LDA (VWN) predicts that the Co-Ni-Pt compound Co2NiPt3 (P-3m1, no. 164) has a DOS near E_F (about ±0.2 eV) of 1.678 states/eV per atom, an electron spin polarization in an energy window around E_F of -62.62 % and a largest local magnetic moment (spin contribution) of 1.935 μ_B.
DFT-LDA predicts that the cadmium zinc tungsten oxide CdZnW2O6 (R3, no. 146) has a DOS near E_F (about ±0.2 eV) of 0.449 states/eV per atom.